nickel chromate in Cmcm
functional: a test of r2SCAN+U's magnetic order (no splitting calculated)
mean AM spin splitting at the HSE06 level: 0.000 eV

CuNiF4 in I41md
functional: a study of an altermagnet's splitting in HSE06 (with r2SCAN+U's k-mesh correction)
remark: from a coarse k-mesh
mean AM spin splitting at the HSE06 level: 0.036 eV

ferric titanate in C2/c
functional: a test of r2SCAN+U's magnetic order (no splitting calculated)
mean AM spin splitting at the HSE06 level: 0.000 eV

rubidium tungsten bromide (RbWBr₆) in C2/c
functional: a test of r2SCAN+U+rVV10's magnetic order (no splitting calculated)
mean AM spin splitting at the HSE06 level: 0.000 eV

rubidium hexafluoromanganate(IV) in P6₃mc
functional: a test of r2SCAN+U's magnetic order (no splitting calculated)
mean AM spin splitting at the HSE06 level: 0.000 eV

MnInF3 in Pm-3m
functional: a test of r2SCAN+U's magnetic order (no splitting calculated)
mean AM spin splitting at the HSE06 level: 0.000 eV

Fe₂PO₄Cl in Fddd
functional: a study of an altermagnet's splitting in HSE06 (with r2SCAN+U's k-mesh correction)
mean AM spin splitting at the HSE06 level: 0.229 eV

cuprous ferrite in Cc
functional: a study of an altermagnet's splitting in HSE06 (with r2SCAN's k-mesh correction)
remark: from a coarse k-mesh
mean AM spin splitting at the HSE06 level: 0.034 eV

nickel manganese tungsten oxide (NiMnWO₆) in P4₂nm
functional: a test of r2SCAN+U's magnetic order (no splitting calculated)
mean AM spin splitting at the HSE06 level: 0.000 eV

vanadium molybdenum bromide (VMoBr₆) in P4₂/m
functional: a test of r2SCAN+U+rVV10's magnetic order (no splitting calculated)
mean AM spin splitting at the HSE06 level: 0.000 eV

Y2MnCrO6 in P21/c
functional: a test of r2SCAN+U's magnetic order (no splitting calculated)
mean AM spin splitting at the HSE06 level: 0.000 eV

manganese tin chloride (MnSnCl₄) in Fdd2
functional: a study of an altermagnet's splitting in HSE06 (with r2SCAN+U's k-mesh correction)
mean AM spin splitting at the HSE06 level: 0.031 eV

FeNb2S4 in Pc
functional: a study of an altermagnet's splitting in HSE06 (with r2SCAN+rVV10's k-mesh correction)
remark: from a coarse k-mesh
mean AM spin splitting at the HSE06 level: 0.017 eV

schafarzikite-type CoSb₂O₄
functional: a study of an altermagnet's splitting in HSE06 (with r2SCAN+U's k-mesh correction)
remark: from a coarse k-mesh
mean AM spin splitting at the HSE06 level: 0.031 eV

nickel hydroxide in Pmn2₁
functional: a study of an altermagnet's splitting in HSE06 (with r2SCAN's k-mesh correction)
remark: from a coarse k-mesh
mean AM spin splitting at the HSE06 level: 0.082 eV

nickel manganese bromide (NiMnBr₄) in P2₁2₁2
functional: a study of an altermagnet's splitting in HSE06 (with r2SCAN+U+rVV10's k-mesh correction)
mean AM spin splitting at the HSE06 level: 0.059 eV

Ni3O4 in Cmmm
functional: a test of r2SCAN+U's magnetic order (no splitting calculated)
mean AM spin splitting at the HSE06 level: 0.000 eV

cesium lithium manganese phosphide (CsLiMn₂P₂) in P4/nmm
functional: a study of an altermagnet's splitting in HSE06 (with r2SCAN+rVV10's k-mesh correction)
remark: from a coarse k-mesh
mean AM spin splitting at the HSE06 level: 0.101 eV

cesium yttrium manganese telluride (CsYMnTe₃) in Cmcm
functional: a test of r2SCAN+rVV10's magnetic order (no splitting calculated)
mean AM spin splitting at the HSE06 level: 0.000 eV

TiNiO₂F₂ in I4₁md
functional: a study of an altermagnet's splitting in HSE06 (with r2SCAN+U's k-mesh correction)
remark: from a coarse k-mesh
mean AM spin splitting at the HSE06 level: 0.080 eV

CrCsBr₂Cl in Cc
functional: a study of an altermagnet's splitting in HSE06 (with r2SCAN+U's k-mesh correction)
remark: from a coarse k-mesh
mean AM spin splitting at the HSE06 level: 0.085 eV

rubidium scandium iodide (RbScI₃) in P6₃/mmc
functional: a test of r2SCAN+rVV10's magnetic order (no splitting calculated)
mean AM spin splitting at the HSE06 level: 0.000 eV

barium manganese oxide (BaMn₂O₃) in Immm
functional: a test of r2SCAN+U's magnetic order (no splitting calculated)
mean AM spin splitting at the HSE06 level: 0.000 eV

sodium strontium copper fluoride (NaSrCu₂F₇) in C2/c
functional: a study of an altermagnet's splitting in HSE06 (with r2SCAN's k-mesh correction)
remark: from a coarse k-mesh
mean AM spin splitting at the HSE06 level: 0.059 eV